{"compound": "Fe-Ir compound Fe2Ir", "space_group": "C2/m", "system": "(001) slab, film thickness 11.7 Å", "method": "r2SCAN+rVV10", "work function [eV]": 4.84}
{"compound": "Ru-Rh compound RuRh3", "space_group": "I4/mmm", "system": "(100) slab, film thickness 5.7 Å", "method": "r2SCAN+rVV10", "work function [eV]": 4.95}
{"compound": "tantalum niobium germanide TaNbGe", "space_group": "Pnma", "system": "(001) slab, film thickness 8.4 Å", "method": "HSE03", "work function [eV]": 4.30}
{"compound": "copper indium selenide Cu3InSe4", "space_group": "I-42m", "system": "(100) slab, film thickness 11.2 Å", "method": "r2SCAN", "work function [eV]": 5.18}